Simulation summary

Calculations on atomic H adsorbed on Rh(211) precovered with 5.6 C per nm² (1.07 nm² cell) with rev-vdW-DF2 (remark: this method missed its lab check on clean surfaces; the layer rearranges into a lower form than its reference) yield a formation energy (against H2(g)) of -0.53 eV and a change in adsorption energy from the clean surface (positive if weaker) of 0.03 eV.
Calculations on Al-site Ga near the a-Al2O3/a-InGa3Zn2O8 interface (0.3 Å into the amorphous Al2O3 from interface 2, at a site bonded to 4 O, Fermi level at the VBM of amorphous InGa3Zn2O8, against α-Ga and fcc Al) with HISS (remark: one site in one model; a hybrid's energy for a metal is a doubtful reference; not checked against measurements) yield a formation energy (charge +2) of -0.19 eV, a formation energy (charge +1) of 1.77 eV and a formation energy (charge 0) of 3.01 eV.
Calculations on interstitial hydrogen near the SiO2/Si(111) heterointerface (interface 1, 2.0 Å deep in a-SiO2, charge +1 with 1 O neighbours, charge -1 with 1 Si neighbours, Fermi energy at the silicon valence-band top, H2-molecule reservoir) with r²SCAN (remark: one site in one model; its depth differs with its charge; not checked against measurements) yield a formation energy (charge -1) of 1.78 eV.
With optB88-vdW//rev-vdW-DF2, we obtain for Ir(cyclo[CCHCHCHCH])(cod) adsorbed on Ir(100) (cod: 1,5-cyclooctadiene) (remark: the same calculation in rev-vdW-DF2 missed its lab check; an adsorbate's ring lies on the surface, and has nearly left its metal) a formation energy (against Ir(s), CH4(g) and H2(g)) of 9.62 eV.
With RPBE//rev-vdW-DF2, we obtain for CH3CHOH on Cl-precovered Mo(110) (8.9 Cl/nm²) (A = 1.12 nm²) (remark: the same calculation in rev-vdW-DF2 missed its lab check on clean surfaces; the layer rearranges into a higher form than its reference, and a lower one may exist; an adsorbed state may be short-lived) a formation energy (against CH4(g), H2O(g) and H2(g)) of 4.59 eV and a change in adsorption energy from the clean surface (positive if weaker) of 2.45 eV.
With optB88-vdW//rev-vdW-DF2, we obtain for Al(CH3)2 on Al-terminated D0₂₃-ZrAl3(110) (remark: the same calculation in rev-vdW-DF2 missed its lab check; some starts fell apart, so it may be short-lived) a formation energy (against Al(s), CH4(g) and H2(g)) of 0.45 eV.
With HSE06, we obtain for missing O atom near the interface of a HfO2 film on GaN(0001) (3.5 Å inside the a-HfO2 layer, measured from interface 2 with the N-face (000-1) of GaN, site bonded to 4 Hf atoms, with the Fermi level at the GaN VBM and the O2 molecule as the chemical-potential reference) (remark: one site in one model; includes a wider rearrangement of the stack; a nearby site is lower; a lower state of another sort isn't counted; not converged with the cell's size; a lower structure may be missing; not checked against measurements) a formation energy (charge +2) of -1.80 eV.
Calculations on SiH3SiH2 adsorbed on Si-terminated Mo3Si(110) precovered with 4.4 Cl per nm² (A = 1.35 nm²) with optB88-vdW//rev-vdW-DF2 (remark: the same calculation in rev-vdW-DF2 missed its lab check on clean surfaces; the layer rearranges into a higher form than its reference, and a lower one may exist; an adsorbate has partly split; an adsorbed state may be short-lived) yield a formation energy (against SiH4(g) and H2(g)) of -1.81 eV and a change in adsorption energy from the clean surface (positive if weaker) of -0.15 eV.
Calculations on cyclo[C(CH)CCHCHCH] adsorbed on Si-terminated PtSi(011) (axes b < a < c) precovered with 15.8 Si per nm² (A = 1.58 nm²) with RPBE//rev-vdW-DF2 (remark: the same calculation in rev-vdW-DF2 missed its lab check on clean surfaces; the surface itself rearranges; the search may have missed a lower arrangement of the layer) yield a formation energy (against CH4(g) and H2(g)) of 8.43 eV and a change in adsorption energy from the clean surface (positive if weaker) of 0.56 eV.
With HSE06, we obtain for a missing Ga atom near the Al2O3/Ga-terminated GaAs(001) interface (3.2 Å into the GaAs from interface 1, the upper cation-terminated (001) face of GaAs against Al2O3, at a site bonded to 4 As, Fermi level at the VBM of GaAs, against α-Ga) (remark: one site in one model; not converged with the cell's size; a hybrid's energy for a metal is a doubtful reference; not checked against measurements) a formation energy (charge -2) of 4.59 eV and a formation energy (charge -3) of 5.32 eV.
With DD-PBE0, we obtain for fluorine interstitial (F_i) in a-In-Ga-Zn-O with In:Ga:Zn = 1:1:2 (site where it relaxes to a fluoride ion in charge state -1, d(F–Zn) = 1.95, 2.47 Å, d(F–Ga) = 2.00 Å, EF = E_CBM, μ_F = ½E(F2)) (remark: a learned potential made the glass; not checked against measurements; one site in one model) a formation energy (charge -1) of -3.37 eV.
Calculations on Te on Si's site near the interface of pseudomorphic Si0.75Ge0.25 on Si(001) (2.0 Å into the Si from interface 1, at a site bonded to 4 Si, Fermi level at the VBM of Si0.75Ge0.25, against trigonal Te and Si) with r²SCAN (remark: one site in one model; not checked against measurements) yield a formation energy (charge +2) of 1.61 eV, a formation energy (charge +1) of 1.80 eV and a formation energy (charge 0) of 2.23 eV.
Calculations on Co(PF3)4 adsorbed on Si-terminated CoSi2(111) precovered with 6.1 Si per nm² (1.49 nm² cell) with r2SCAN+rVV10//rev-vdW-DF2 (remark: the same calculation in rev-vdW-DF2 missed its lab check on clean surfaces; the surface itself rearranges) yield a formation energy (against Co(s), HF(g), PH3(g) and H2(g)) of -9.95 eV and a change in adsorption energy from the clean surface (positive if weaker) of -1.71 eV.
Calculations on HCO adsorbed on Ru(0001) precovered with 9.8 O per nm² (1.02 nm² cell) with RPBE//rev-vdW-DF2 (remark: the same calculation in rev-vdW-DF2 missed its lab check on clean surfaces) yield a formation energy (against CH4(g), H2O(g) and H2(g)) of 2.56 eV.
With HSE06, we obtain for an O vacancy near the o-HfO2(100)/a-SiO2 interface (5.7 Å into the amorphous SiO2 from interface 1, at a site bonded to 2 Si, Fermi level at the VBM of orthorhombic HfO2, against O2 molecules) (remark: one site in one model; includes a wider rearrangement of the stack; not checked against measurements) a formation energy (charge +2) of 0.48 eV and a formation energy (charge +1) of 3.55 eV.
Calculations on CHCHNH(ads) on NiAl(100) with Al termination with optB88-vdW//rev-vdW-DF2 (remark: the same calculation in rev-vdW-DF2 missed its lab check) yield a formation energy (against CH4(g), NH3(g) and H2(g)) of 0.52 eV.